Simulation summary

Compound & Case & Theory & Remark & Stable charge state across the In₀.₅Ga₀.₅As band gap [e] \\
\hline
normal As–As bond plus one extra O atom near the interface of Al₂O₃ with As-terminated In₀.₅Ga₀.₅As(001) & depth 1.2 Å in the In₀.₅Ga₀.₅As, upper As-terminated (001) face against Al₂O₃, interface 1 & r2SCAN & one site in one model; shallow levels aren't counted; the passivant doesn't stay bonded at the defect; the defect moves or rebonds away from this site & -2 \\